Within r²SCAN+rVV10, an I atom (bonded to Al; accepting an H bond from O; one of 3 alike) of intact adsorbed AlI3 on α-cristobalite SiO2(101) with 4.9 single silanols per nm² (coverage 0.61 per nm²) is found to have an I–Al bond length of 2.50 Å, a H-bond distance as acceptor, measured to the H on the donor O of 2.88 Å and a height above the topmost non-hydrogen atom of the adsorbate-free surface of 1.9 Å.